{"formula": "SrNbO3 (010) [Pnma] on top of LaRh (010) [Cmcm]", "xc": "r2SCAN+rVV10", "interface separation energy [J/m²]": 2.86, "shortest film–substrate distance [Å]": 2.61, "work function of the film minus that of the substrate [eV]": -0.831}